Calculated properties

We ran DFT-HSE06 on MgCd2MnS4 [Pm] (+3.6% shear strain between [100] and [001]) and found that its magnetization M is 0.62 μB per atom.
We ran DFT-PBEsol on HfZr2CrF12 [R-3m] (+3.6% biaxial strain in the (0001) plane) (remark: doubtful) and found that its magnetization M is 0.28 μB per atom.
When PtCo3SiS2 [R-3m] is calculated with DFT-PBEsol, the magnetization M is 0.36 μB per atom.
When Ni<sub>8</sub>CoFe<sub>3</sub> [No. 10] (biaxially strained by -1.5% in the (010) plane) is calculated with DFT (LDA), the magnetization M is 1.19 μB per atom.
We ran DFT (LDA) on FeAl<sub>3</sub>La<sub>4</sub>O<sub>12</sub> [No. 229] (biaxially strained by +1.2% in the (001) plane) and found that its magnetization M is 0.25 μB per atom.
We ran DFT-PBEsol on NiCo<sub>8</sub>Nb<sub>2</sub>Ta [No. 25] and found that its magnetization M is 0.29 μB per atom.
When Sr2RuSnO6 [P4/mmm] (at 5 GPa) is calculated with r2SCAN+rVV10, the magnetization M is 0.20 μB per atom.
We ran DFT-PBEsol on CoInO<sub>3</sub> [No. 221] and found that its magnetization M is 0.29 μB per atom.